First-principles data

compound; space group; system; theory; result
Fe3N2; Pnma, orthorhombic; -; PBEsol; magnetic moment per atom 1.0 μB/atom
NbCo2Te3; P21/m; sheet, 2 layers; rVV10; "average DOS within approximately ±0.2 eV of the Fermi level 0.633 states/eV per atom; max. atomic spin moment ms 1.292 μ_B"